First-principles data

Zr3SiC4 [P63mc] | DFT-PBE (remark: doubtful: the cell and its end members may not have kept one structure) | energy of mixing from SiC and ZrC in the P63mc structure 252.2 meV/atom